Calculated properties

We ran DFT (r2SCAN) on Ti2ZrO(021) surface [Cmmm, no. 65] and found that its work function is 3.71 eV. When C49 HfGe2(131) surface is calculated with DFT (r2SCAN), the work function is 4.39 eV. We ran DFT (r2SCAN) on AlNiTa4(332) surface [P4/mcc, no. 124] (NSP calculation) and found that its work function is 4.37 eV. When Al5Hf4(001) surface [I4/mmm, no. 139] is calculated with DFT (r2SCAN), the work function is 3.93 eV. We ran DFT-PBEsol on Ga2Co3Ta(11-20) surface [P-3m1, no. 164] and found that its work function is 4.78 eV. We ran DFT (r2SCAN) on the (20-21) surface of CuAs [P63/mmc] and found that its work function is 4.90 eV. We ran r²SCAN+rVV10 on In5Hg2Te2(310) surface [Cmce, no. 64] and found that its work function is 3.99 eV. We ran DFT (r2SCAN) on CdRhBa(100) surface [C2/m, no. 12] and found that its work function is 2.54 eV. When IrGd(010) surface [Cmcm, no. 63] is calculated with DFT (r2SCAN), the work function is 3.19 eV. When Pt2Sc(001) surface [I41/amd, no. 141] is calculated with DFT (r2SCAN), the work function is 4.48 eV. When InSc2S(10-12) surface [P63/mmc, no. 194] is calculated with DFT (r2SCAN), the work function is 3.10 eV. We ran DFT (r2SCAN) on AlBeTa4(001) surface [P4/mcc, no. 124] and found that its work function is 4.77 eV. When Pd3MnGe2(010) surface [Pmc21, no. 26] is calculated with DFT (r2SCAN), the work function is 4.84 eV. When Zr4N5(130) surface [I4/m, no. 87] is calculated with DFT (r2SCAN), the work function is 2.67 eV. When Ru4TaSc3(102) surface [I4/mmm, no. 139] is calculated with DFT (r2SCAN), the work function is 3.52 eV. We ran DFT (r2SCAN) on GaNi2Y2(001) surface [Immm, no. 71] (NSP calculation) and found that its work function is 2.40 eV. We ran DFT (r2SCAN) on Heusler SnMnRh2(331) surface [Fm-3m, no. 225] and found that its work function is 4.32 eV. When Sc3SiS2(010) surface [Immm, no. 71] is calculated with DFT (r2SCAN), the work function is 3.30 eV. When Bi4La5Se(010) surface [Immm, no. 71] is calculated with DFT-PBEsol, the work function is 3.49 eV. We ran DFT (r2SCAN) on CoNb4Si(332) surface [P4/mcc, no. 124] (NSP calculation) and found that its work function is 4.24 eV. When Ga3CuTa2(21-30) surface [P63/mmc, no. 194] is calculated with DFT (r2SCAN), the work function is 4.35 eV. When ZrIr2Si(101) surface [Pnma, no. 62] is calculated with DFT (r2SCAN), the work function is 3.73 eV. When Ni2MgTb2(211) surface [P4/mbm, no. 127] (NSP calculation) is calculated with r²SCAN+rVV10, the work function is 3.37 eV. When Cu2PtSc3(11-20) surface [P-3m1, no. 164] is calculated with DFT (r2SCAN), the work function is 3.59 eV.